[r2SCAN+rVV10] MoO3 (space group Amm2): bulk elastic modulus = 114 GPa
[r2SCAN+rVV10] cesium calcium tin chloride (Cs₂CaSnCl₆) (space group #75): bulk elastic modulus = 26 GPa
[DFT-r2SCAN] SrW₆Br₆Cl₈ (space group #148): bulk elastic modulus = 8 GPa
[r2SCAN+rVV10] gallium aluminum nitride (GaAlN₂) (space group #156): bulk elastic modulus = 207 GPa
[r2SCAN+rVV10] lithium indium telluride (LiInTe₂) (space group #26): bulk elastic modulus = 28 GPa
[DFT-r2SCAN] La₃Rh₉SiB₅ (space group #187): bulk elastic modulus = 202 GPa
[DFT-r2SCAN] ScTiCuAl₄Si (space group #25): bulk elastic modulus = 110 GPa
[r2SCAN+rVV10] Cd₃SeS₂ (space group #43): bulk elastic modulus = 60 GPa